G0W0 from HSE06 with spin-orbit coupling run on Sr2AuSb (Fm-3m) finished: E_inv (G0W0, negative for inverted bands) = 0.91 eV, G0W0 class margin = 0.91 eV
G0W0 from HSE06 with spin-orbit coupling run on LaMgSnH (P4/nmm) finished: E_inv (G0W0, negative for inverted bands) = -0.26 eV, G0W0 class margin = 0.26 eV